Computed values

Formula & System & Method & Remark & Result \\
\hline
an N vacancy near the interface of Al2O3 on GaN(0001) & 6.2 Å into the GaN from interface 2, the N face, (000-1), of GaN against Al2O3, at a site bonded to 4 Ga & HSE & one site in one model & total spin moment in charge state -1 0.00 Bohr magnetons; minimum Ga–Ga distance across the vacancy (q = -1) 2.63 angstrom \\
complex of Re_Mo and a nearby H adatom in unsupported monolayer 2H-MoS$_2$ & - & HSE & such sites, shapes and spins missed their lab check & net magnetic moment from spin at q = +1 1 Bohr magnetons; d$_{NN}$(Re–S), q = +1 2.34 angstrom; net Bader charge of Re in the +1 charge state 0.98 e; d$_{NN}$(H–S), q = +1 1.37 angstrom; z(H) − z(outer atomic plane), charge state q = +1 1.14 angstrom; net Bader charge of H in the +1 charge state 0.05 e \\
Y on Hf's site near the interface of monoclinic HfO2(001) on amorphous SiO2 & 0.9 Å into the monoclinic HfO2 from interface 2, at a site bonded to 7 O & HSE & one site in one model & total spin moment in charge state +1 0.00 Bohr magnetons; shortest bond length of the Y atom, to O, charge state +1 2.06 angstrom; atomic charge of Y in the intrinsic atomic orbital basis, charge state +1 1.31 e \\
free-standing Janus WSSe ML (2H) containing S at one W site & - & HSE & such sites, shapes and spins missed their lab check & net magnetic moment from spin at q = +1 1 Bohr magnetons; net magnetic moment from spin at q = 0 0.0 Bohr magnetons; net magnetic moment from spin at q = -1 1 Bohr magnetons; net magnetic moment from spin at q = -2 0.0 Bohr magnetons \\
an N vacancy near the interface of pseudomorphic Al0.25Ga0.75N on GaN(0001) & 6.0 Å into the Al0.25Ga0.75N from interface 1, the Ga face, (0001), of GaN against Al0.25Ga0.75N, at a site bonded to 1 Al + 3 Ga & HSE & one site in one model & total spin moment in charge state +3 0.00 Bohr magnetons; minimum Ga–Ga distance across the vacancy (q = +3) 3.85 angstrom \\
near-interface O vacancy in Al$_2$O$_3$/4H-SiC(0001) & 3.4 Å into the amorphous Al2O3 from interface 1, the Si face, (0001), of 4H-SiC against Al2O3, at a site bonded to 3 Al & HSE & one site in one model & total spin moment in charge state +1 1 Bohr magnetons; minimum Al–Al distance across the vacancy (q = +1) 2.91 angstrom; peak single-atom spin from Hirshfeld population analysis, on Al, in the +1 charge state 0.40 Bohr magnetons \\
Al_Ga with added F near the a-Al$_2$O$_3$/a-InGaZnO$_4$ interface & 0.4 Å into the amorphous InGaZnO4 from interface 1 & HSE & one site in one model & total spin moment in charge state -1 0.00 Bohr magnetons \\
interstitial H near the interface of amorphous HfO2 on amorphous InGa3Zn2O8 & 4.9 Å into the amorphous InGa3Zn2O8 from interface 1, bonded to 1 O at charge +1, bonded to 1 Ga + 1 Zn at charge -1 & HSE & one site in one model; a charge may be bound only by the small cell & total spin moment in charge state 0 1 Bohr magnetons; shortest bond length of the H atom, to Zn, charge state 0 1.721 angstrom; atomic charge of H in the intrinsic atomic orbital basis, charge state 0 -0.10 e; peak single-atom spin from Hirshfeld population analysis, on H, in the 0 charge state 0.28 Bohr magnetons \\